DFT results

We ran HSEsol on GaCa3N3 (P4/mmm) and found that its near-Fermi-level density of states (DOS, window half-width ≈ 0.2 eV) is 0.098 states/eV per atom, its isotropic shear modulus μ (Hill approximation) is 41.57 GPa, its aggregate Young's modulus Y (VRH) is 106.2 GPa, its elastic stiffness constant C11 is 154.5 GPa, its elastic stiffness constant C12 is 28.65 GPa and its elastic stiffness constant C13 is 48.77 GPa.
When Ag2TeI4 (I4/m) ((100) plane strained biaxially by -1.6%) is calculated with SOGGA11-X, the calculated minimum direct band gap is 4.016 eV.